Simulation summary

amorphous InGaZnO4 (cooled at 3 K/ps), O atom (bonded to 2 In and 1 Zn; 1.74 Å from the defect) at interstitial H (charge +1; as a hydroxyl; nearest metals Zn at 2.4 Å, Zn at 2.5 Å, In at 2.6 Å, Ga at 2.9 Å and In at 3.0 Å) | HSE06 on r²SCAN geometries (remark: such values missed their lab check; a learned potential made the glass; includes a lasting rearrangement of the glass) | ¹⁷O QCC (C_Q): 4.59 MHz